DFT results

gallium zinc oxide (amorphous, 1 Ga per 1 Zn), O atom (neighbours Ga at 1.83 Å (which has 4 O), Zn at 1.91 Å (4 O), Zn at 1.94 Å (3 O); 3.03 Å from the defect) at an O vacancy (charge 0; the missing O was bonded to 1 Ga and 2 Zn; nearest metals Ga at 1.5 Å, Zn at 1.6 Å, Zn at 1.8 Å, Zn at 2.9 Å and Zn at 3.8 Å), 1 eV smearing, energy calibration from the experimental ZnO peak position / LAK with a full core hole on r²SCAN geometries (remark: not checked against measurements; a learned potential made the glass) / maximum cross section σ$_{max}$ of the sole O K-edge absorption peak 0.99 Mb
amorphous indium gallium zinc oxide with an atomic ratio of In:Ga:Zn = 1:3:6, O atom (neighbours Zn at 1.92 Å (which has 4 O), Zn at 1.99 Å (4 O), Zn at 2.07 Å (5 O), In at 2.14 Å (5 O)), pristine, quenched model 7, 1 eV broadening, energies calibrated against the measured ZnO peak / r²SCAN with half a core hole (remark: not checked against measurements; a learned potential made the glass) / O K-edge XANES peak height (absolute cross section, peak 1 of 3) 0.87 Mb / O K-edge XANES peak height (absolute cross section, 2nd of 3 peaks) 1.04 Mb / O K-edge absorption cross section at the 3rd of 3 peaks 0.73 Mb
reduced-density amorphous InGaZnO$_{4}$ (ρ = 5.24 g cm⁻³), O atom (neighbours Ga at 1.82 Å (which has 4 O), Zn at 1.94 Å (4 O), Zn at 1.96 Å (4 O)), pristine, quenched model 7, 1 eV broadening, energies calibrated against the measured ZnO peak / r²SCAN with a full core hole (remark: not checked against measurements; a learned potential made the glass) / O K-edge XANES peak height (absolute cross section, peak 1 of 3) 0.96 Mb / O K-edge XANES peak height (absolute cross section, 2nd of 3 peaks) 0.94 Mb / O K-edge absorption cross section at the 3rd of 3 peaks 0.37 Mb
indium zinc oxide (amorphous, 1 In per 2 Zn), O atom (neighbours Zn at 1.90 Å (which has 4 O), Zn at 1.94 Å (4 O), Zn at 1.98 Å (4 O), Zn at 1.98 Å (4 O)), pristine, quenched model 5, 1 eV broadening, energies calibrated against the measured ZnO peak / r²SCAN with half a core hole (remark: not checked against measurements; a learned potential made the glass) / maximum cross section σ$_{max}$ of the sole O K-edge absorption peak 1.45 Mb
amorphous indium gallium zinc oxide with an atomic ratio of In:Ga:Zn = 2:3:1, O atom (neighbours Ga at 1.83 Å (which has 4 O), Ga at 1.94 Å (5 O), Zn at 2.25 Å (5 O), In at 2.38 Å (6 O); 2.39 Å from the defect) at an O vacancy (charge +2; the missing O was bonded to 2 Ga and 1 Zn; nearest metals Zn at 1.6 Å, Ga at 2.4 Å, Ga at 2.7 Å, Zn at 3.5 Å and Ga at 3.5 Å), 1 eV smearing, energy calibration from the experimental ZnO peak position / r²SCAN with half a core hole (remark: not checked against measurements; a learned potential made the glass) / O K-edge XANES peak height (absolute cross section, peak 1 of 3) 1.03 Mb / O K-edge XANES peak height (absolute cross section, 2nd of 3 peaks) 1.00 Mb / O K-edge absorption cross section at the 3rd of 3 peaks 0.49 Mb
indium zinc oxide (amorphous, 5 In per 1 Zn), O atom (neighbours Zn at 1.94 Å (which has 4 O), In at 2.05 Å (5 O), In at 2.20 Å (6 O), In at 2.27 Å (6 O)), pristine, quenched model 7, 1 eV broadening, energies calibrated against the measured ZnO peak / r²SCAN with a full core hole (remark: not checked against measurements; a learned potential made the glass) / O K-edge XANES peak height (absolute cross section, peak 1 of 3) 0.81 Mb / O K-edge XANES peak height (absolute cross section, 2nd of 3 peaks) 0.78 Mb / O K-edge absorption cross section at the 3rd of 3 peaks 0.44 Mb
amorphous Ga-Zn oxide (Ga:Zn = 1:2), O atom (neighbours Ga at 1.81 Å (which has 4 O), Zn at 1.92 Å (4 O), Zn at 1.94 Å (4 O)), defect-free, quenched sample 1, 1 eV broadening, energy scale calibrated to ZnO's measured peak / r²SCAN with a full core hole (remark: not checked against measurements; a learned potential made the glass) / O K-edge XANES peak height (absolute cross section, peak 1 of 3) 0.92 Mb / O K-edge XANES peak height (absolute cross section, 2nd of 3 peaks) 0.87 Mb / O K-edge absorption cross section at the 3rd of 3 peaks 0.63 Mb
indium gallium oxide (amorphous, 2 In per 1 Ga), O atom (neighbours In at 2.06 Å (which has 6 O), In at 2.11 Å (5 O), In at 2.13 Å (7 O)), pristine, quenched model 3, 1 eV broadening, energies calibrated against the measured ZnO peak / r²SCAN with a full core hole (remark: not checked against measurements; a learned potential made the glass) / O K-edge XANES peak height (absolute cross section, peak 1 of 2) 1.01 Mb / O K-edge XANES peak height (absolute cross section, 2nd of 2 peaks) 0.85 Mb
amorphous indium gallium zinc oxide with an atomic ratio of In:Ga:Zn = 3:1:1, O atom (neighbours Zn at 2.02 Å (which has 5 O), In at 2.18 Å (6 O), In at 2.25 Å (6 O), In at 2.25 Å (6 O)), pristine, quenched model 7, 1 eV broadening, energies calibrated against the measured ZnO peak / LAK with a full core hole on r²SCAN geometries (remark: not checked against measurements; a learned potential made the glass) / O K-edge XANES peak height (absolute cross section, peak 1 of 2) 1.42 Mb / O K-edge XANES peak height (absolute cross section, 2nd of 2 peaks) 0.71 Mb
amorphous indium gallium zinc oxide with an atomic ratio of In:Ga:Zn = 3:2:1, O atom (neighbours Ga at 1.81 Å (which has 4 O), Zn at 2.06 Å (5 O), In at 2.23 Å (6 O), In at 2.31 Å (6 O); 2.72 Å from the defect) at an O vacancy (charge +2; the missing O was bonded to 1 In, 2 Ga and 1 Zn; nearest metals Zn at 2.4 Å, Ga at 2.5 Å, In at 2.8 Å, Ga at 2.9 Å and Ga at 3.5 Å), 1 eV smearing, energy calibration from the experimental ZnO peak position / LAK with a full core hole on r²SCAN geometries (remark: not checked against measurements; a learned potential made the glass) / O K-edge XANES peak height (absolute cross section, peak 1 of 3) 1.07 Mb / O K-edge XANES peak height (absolute cross section, 2nd of 3 peaks) 0.81 Mb / O K-edge absorption cross section at the 3rd of 3 peaks 0.56 Mb
amorphous indium gallium zinc oxide with an atomic ratio of In:Ga:Zn = 1:2:1, O atom (neighbours In at 2.07 Å (which has 5 O), In at 2.09 Å (6 O), In at 2.12 Å (6 O)), pristine, quenched model 6, 1 eV broadening, energies calibrated against the measured ZnO peak / r²SCAN with a full core hole (remark: not checked against measurements; a learned potential made the glass) / O K-edge XANES peak height (absolute cross section, peak 1 of 2) 1.03 Mb / O K-edge XANES peak height (absolute cross section, 2nd of 2 peaks) 0.72 Mb
amorphous indium gallium zinc oxide with an atomic ratio of In:Ga:Zn = 2:1:2, O atom (of a hydroxyl; neighbours Ga at 1.98 Å (which has 4 O), In at 2.24 Å (5 O), In at 2.31 Å (6 O); H at 1.031 Å; 1.03 Å from the defect) at interstitial H (charge +1; as a hydroxyl; nearest metals In at 2.6 Å, In at 2.7 Å, Ga at 2.7 Å, In at 2.8 Å and In at 3.0 Å), 1 eV smearing, energy calibration from the experimental ZnO peak position / LAK with a full core hole on r²SCAN geometries (remark: not checked against measurements; a learned potential made the glass) / O K-edge XANES peak height (absolute cross section, peak 1 of 2) 0.98 Mb / O K-edge XANES peak height (absolute cross section, 2nd of 2 peaks) 1.30 Mb